First-principles data

We ran DFT (PBEsol) on VRh (space group P2/m) (+2% biaxial strain in the (001) plane) (remark: without LO-TO splitting) and found that its highest-frequency Γ mode without LO–TO splitting is 294 1/cm.
When Nb3Pd2 (space group I4/mmm) (+1.5% biaxial strain in the (001) plane) is calculated with PET-OMat-S (machine-learned potential) (remark: without LO-TO splitting), the highest-frequency Γ mode without LO–TO splitting is 216 1/cm.
We ran MACE-MPA-0 (machine-learned potential) on Cu2BaP4 (space group Fddd) (remark: without LO-TO splitting) and found that its highest-frequency Γ mode without LO–TO splitting is 336 1/cm.
We ran DFT (PBEsol) on AlZn3 (space group Imm2) (remark: without LO-TO splitting) and found that its highest-frequency Γ mode without LO–TO splitting is 294 1/cm.
When LaMgNO (space group P4/mmm) is calculated with MACE-MPA-0 (machine-learned potential) (remark: without LO-TO splitting), the highest-frequency Γ mode without LO–TO splitting is 471 1/cm.
We ran PET-OMat-S+D3(BJ) (machine-learned potential) on SnSr2I6 (space group C2/m) (+3% biaxial strain in the (001) plane) (remark: without LO-TO splitting) and found that its highest-frequency Γ mode without LO–TO splitting is 138 1/cm.
We ran HSE06 hybrid DFT on Sr2CuO3 (distrontium copper trioxide) (space group Immm) (-1% uniaxial strain along [001]) (remark: without LO-TO splitting) and found that its highest-frequency Γ mode without LO–TO splitting is 506 1/cm.
When ThCu2Sb2 (space group P-3m1) is calculated with PET-OMat-S (machine-learned potential) (remark: without LO-TO splitting), the highest-frequency Γ mode without LO–TO splitting is 202 1/cm.
When AlV2 (space group Cmcm) (+3% biaxial strain in the (010) plane) is calculated with DFT (PBEsol) (remark: without LO-TO splitting), the highest-frequency Γ mode without LO–TO splitting is 381 1/cm.
We ran MACE-MPA-0 (machine-learned potential) on BeCuAgGeS4 (space group I-4) (remark: without LO-TO splitting) and found that its highest-frequency Γ mode without LO–TO splitting is 481 1/cm.
When WZn3N4 (space group I-42m) is calculated with PET-MAD-S 1.6 (machine-learned potential) (remark: without LO-TO splitting), the highest-frequency Γ mode without LO–TO splitting is 852 1/cm.
We ran PET-MAD-S 1.6+D3(BJ) (machine-learned potential) on GaAl2Sc3N6 (space group P3m1) (remark: without LO-TO splitting) and found that its highest-frequency Γ mode without LO–TO splitting is 809 1/cm.